Computed values

| compound | symmetry | method | remark | result |
|---|---|---|---|---|
| In3GaO6 | R-3 | G0W0 with the Bethe-Salpeter equation (from r2SCAN) | - | lowest zero-momentum exciton energy EX (G0W0/BSE) 3.23 eV; theoretical electron–hole binding energy counted in the optical gap E_opt 0.18 eV |
| monoclinic Er(OH)Se | P2_1/m | G0W0 with the Bethe-Salpeter equation (from r2SCAN) | 4f levels left out | lowest zero-momentum exciton energy EX (G0W0/BSE) 4.21 eV; theoretical electron–hole binding energy counted in the optical gap E_opt 0.37 eV |
| monoclinic ordered MoTe1.5Se0.5 | P2_1/m | G0W0 with the Wannier-Mott model (from r2SCAN) | with the binding by the Wannier-Mott model | lowest zero-momentum exciton energy EX (G0W0/BSE) 1.13 eV |
| cubic beryllia | F-43m | G0W0 with the Bethe-Salpeter equation (from r2SCAN) | - | lowest zero-momentum exciton energy EX (G0W0/BSE) 10.50 eV; theoretical electron–hole binding energy counted in the optical gap E_opt 0.64 eV |
| CaSbO3 | R3 | G0W0 with the Bethe-Salpeter equation (from r2SCAN) | - | lowest zero-momentum exciton energy EX (G0W0/BSE) 3.54 eV; theoretical electron–hole binding energy counted in the optical gap E_opt 0.43 eV |
| L-antimony(III) oxyfluoride | - | G0W0 with the Bethe-Salpeter equation (from r2SCAN) | - | lowest zero-momentum exciton energy EX (G0W0/BSE) 5.13 eV; theoretical electron–hole binding energy counted in the optical gap E_opt 0.47 eV |
| PbSb2O6-type strontium metaantimonate | - | G0W0 with the Bethe-Salpeter equation (from r2SCAN) | - | lowest zero-momentum exciton energy EX (G0W0/BSE) 5.46 eV; theoretical electron–hole binding energy counted in the optical gap E_opt 0.58 eV |
| beta-aluminium titanate | - | G0W0 with the Bethe-Salpeter equation (from r2SCAN) | - | lowest zero-momentum exciton energy EX (G0W0/BSE) 4.71 eV; theoretical electron–hole binding energy counted in the optical gap E_opt 1.25 eV |
| rhombohedral CaHg(CO3)2 | R-3 | G0W0 with the Bethe-Salpeter equation (from r2SCAN) | - | lowest zero-momentum exciton energy EX (G0W0/BSE) 4.18 eV; theoretical electron–hole binding energy counted in the optical gap E_opt 1.26 eV |
| SnGe4O9 | C2 | G0W0 with the Bethe-Salpeter equation (from r2SCAN) | - | lowest zero-momentum exciton energy EX (G0W0/BSE) 5.02 eV; theoretical electron–hole binding energy counted in the optical gap E_opt 0.81 eV |
| tetragonal NaAcS2 | I4_1/amd | G0W0 with the Bethe-Salpeter equation (from r2SCAN) | - | lowest zero-momentum exciton energy EX (G0W0/BSE) 4.09 eV |
| rhombohedral MgTiN2 | R-3m | G0W0 with the Wannier-Mott model (from r2SCAN) | with the binding by the Wannier-Mott model | lowest zero-momentum exciton energy EX (G0W0/BSE) 2.47 eV |
| monoclinic Na2HfS3 | C2/m | G0W0 with the Bethe-Salpeter equation (from r2SCAN) | - | lowest zero-momentum exciton energy EX (G0W0/BSE) 3.40 eV; theoretical electron–hole binding energy counted in the optical gap E_opt 0.31 eV |
| monoclinic lutetium tantalate | P2/c | G0W0 with the Bethe-Salpeter equation (from r2SCAN) | - | lowest zero-momentum exciton energy EX (G0W0/BSE) 5.65 eV; theoretical electron–hole binding energy counted in the optical gap E_opt 1.11 eV |